First-principles data

## m-zirconium oxide, Zr-site Mn (MnZr), charge -1, spin 2, about C1 symmetry, nucleus: Zr with 7 O at 2.06 to 2.31 Å, 3.3 Å from the atom with the most spin
r²SCAN on HSE06 geometries results
remark: hardly checked against measurements for such a metal; the isotropic part lacks core polarization; in a test radical the isotropic part was over 25% off the all-electron value
axial hyperfine parameter b of ⁹¹Zr (defined by A∥ = a + 2b): -0.32 MHz

## bare Ir(111), ordered monolayer of the amine C4H11N (R-NH2 → RNH2*, R = butyl), 4.49 molecules per nm², 2 per cell
optB88-vdW on rev-vdW-DF2 geometries results
remark: not checked against measurements; noisy by about 0.05 eV
work function Φ of the uncoated substrate: 5.77 eV

## a single Sn adatom at a B step (with a triangular microfacet) of Ru(0001)
PBEsol results
remark: the same calculation in r2SCAN+rVV10 missed its lab check on metal adatoms
E_ads(step foot) relative to the gas-phase atom (negative = exothermic): -5.555 eV

## (100)-oriented HfF4 surface, ligand transfer F* + GaCl3 → Cl* + GaFCl2, which hands Cl to a top Hf atom (originally bonded to 6 F), 1.52 nm² slab cell
transition-state theory on rev-vdW-DF2//r²SCAN+rVV10 results
remark: r2SCAN+rVV10 missed its lab check on barriers; a higher saddle may lie on the way; the products lie above the transition state
log10 r (r in s⁻¹ per free site) from the gas phase at 1 Torr, 250 °C: 4.2
log10 r (r in s⁻¹ per free site) from the gas phase at 1 Torr, 350 °C: 3.5
log10 k (k in s⁻¹) at 150 °C, starting from the adsorbed state: 6.7
log10 k (k in s⁻¹) at 250 °C, starting from the adsorbed state: 7.7
log10 k (k in s⁻¹) at 350 °C, starting from the adsorbed state: 8.4

## the reaction Ni(tmeda)* → Ni(CH3N(CH2)CH2CH2N(CH3)CH3)* + H* on Al-terminated NiAl(100), tmeda: tetramethylethylenediamine
rev-vdW-DF2 results
remark: this method puts whole depositions too far uphill
reaction energy with each species adsorbed separately: -0.75 eV

## monoclinic hafnium dioxide [P21/c], Zr–Ta defect pair (ZrHf–TaHf), charge 0, spin 1/2, about C1 symmetry, nucleus: O with 1 Ta at 2.01 Å and 2 Hf at 2.08 to 2.13 Å, 2.01 Å from the atom with the most spin
PBEsol on HSE06 geometries results
isotropic part of the ¹⁷O hyperfine tensor: 3.70 MHz
anisotropic ¹⁷O hyperfine coupling constant b (A∥ = a + 2b): -2.45 MHz
CQ(¹⁷O): -1.33 MHz
integrated spin magnetization in the atom's Voronoi volume: 0.026 electrons

## O vacancy with two H inside, in amorphous InGaZnO (cation ratio In:Ga:Zn = 3:1:2), mean of the values at the individual sites
DD-PBE0 + transition-state theory with r²SCAN prefactors results
remark: a learned potential made the glass; not checked against measurements; in r2SCAN it would probably ionise first at some sites; a larger cell would probably lower r2SCAN's barrier at some sites
log10(Γ/s⁻¹) of the minimum-barrier 2 H(metal) → H(metal) + hydroxyl transition, q = 0, T = 100 °C: -2.2
log10(Γ/s⁻¹) of the minimum-barrier 2 H(metal) → H(metal) + hydroxyl transition, q = 0, T = 250 °C: 2.1

## (Al, F) co-substituted perovskite SrZrO3 (1 Al on Zr sites and 1 F on O sites per 8 formula units), most stable configuration found, fully relaxed, P1 symmetry, pseudocubic a ≤ b ≤ c
LDA results
remark: not checked against measurements
length of lattice vector a: 4.017 Å
unit cell parameter b: 4.021 Å
unit-cell edge length c: 4.035 Å
V per formula unit: 65.17 Å3
⟨B–X–B⟩ angle (B = octahedral cation, X = bridging anion): 156.3 degrees
maximum deviation of the cell angles from 90°: 0.2 degrees